DFT results

ZrIrH6 (#216) was studied in r2SCAN (remark: the magnetic order is undecided), where its maximum atomic magnetic moment μ_max equals 0.06 μB, its μ0M equals 0.02 T, its unsigned degree of spin polarisation at EF equals 28 % and its energy of the lowest non-ferromagnetic order relative to the ferromagnetic state equals 0.4 meV per magnetic atom.
Zn2Fe(PO4)2 (#147) was studied in r2SCAN+U (remark: the magnetic order is undecided), where its maximum atomic magnetic moment μ_max equals 3.54 μB, its μ0M equals 0.30 T and its energy of the lowest non-ferromagnetic order relative to the ferromagnetic state equals 0.0 meV per magnetic atom.
Mn2Rh4SnSb (#166) was studied in r2SCAN, where its maximum atomic magnetic moment μ_max equals 4.04 μB, its μ0M equals 1.02 T, its unsigned degree of spin polarisation at EF equals 22 % and its energy of the lowest non-ferromagnetic order relative to the ferromagnetic state equals 30 meV per magnetic atom.
RbCrSnSe4 (#6) was studied in r2SCAN+rVV10, where its maximum atomic magnetic moment μ_max equals 2.91 μB, its μ0M equals 0.00 T and its energy of the lowest non-ferromagnetic order relative to the ferromagnetic state equals -22 meV per magnetic atom.
Within r2SCAN+U, Fe4(OH)F7 (#1) is found to have a maximum atomic magnetic moment μ_max of 3.47 μB, a μ0M of 0.00 T and an energy of the lowest non-ferromagnetic order relative to the ferromagnetic state of -17 meV per magnetic atom.
Ta2FeH2 (I4/mmm) was studied in r2SCAN, where its maximum atomic magnetic moment μ_max equals 2.03 μB, its μ0M equals 0.00 T, its unsigned degree of spin polarisation at EF equals 0.0 % and its energy of the lowest non-ferromagnetic order relative to the ferromagnetic state equals -14 meV per magnetic atom.
Within r2SCAN, CrOs2Be (#225) (remark: the magnetic order is undecided) is found to have a maximum atomic magnetic moment μ_max of 0.50 μB, a μ0M of 0.09 T, an unsigned degree of spin polarisation at EF of 48 % and an energy of the lowest non-ferromagnetic order relative to the ferromagnetic state of 0.0 meV per magnetic atom.
Within r2SCAN+rVV10, MgCoGe (#129) (remark: the magnetic order is undecided) is found to have a maximum atomic magnetic moment μ_max of 0.23 μB, a μ0M of 0.00 T, an unsigned degree of spin polarisation at EF of 0.0 % and an energy of the lowest non-ferromagnetic order relative to the ferromagnetic state of 0.0 meV per magnetic atom.